First-principles data

1. ZnInNO [Pca21, no. 29], (100)-oriented surface, 8.8 Å thin film: SOGGA (remark: doubtful: it includes the strain energy of another functional's geometry) surface energy per unit area 1.2 J/m^2